Calculated properties

SiO₂(101) surface (α-cristobalite) bearing 4.9 OH/nm² as single silanols, reaction OH* + CF3COOH → O2CCF3* + H2O (surface group's replacement), 1.63 nm² surface cell
functional: r2SCAN+rVV10
product-state bond length of the newly formed Si–O bond: 1.68 Å